Computed values

amorphous SiO2 with a surface OH density of 4.1 nm⁻², band of the Si-O stretch of OH bonded to Si (the higher in wavenumber of 2 such; 2 modes per cell) at the reacting site before the step O-H* + O-Hf(C5H5)(NMe2)2* → (O)2Hf(C5H5)(NMe2)* + HNMe2 (earlier: HfCp(NMe2)3 binds at O-H and loses NMe2 as HNMe2), cell covering 1.5 square nanometres
functional: GGA-PBEsol
remark: one small patch, and a learned potential made the glass
mean bond length ⟨r⟩ of the stretching bonds: 1.607 Å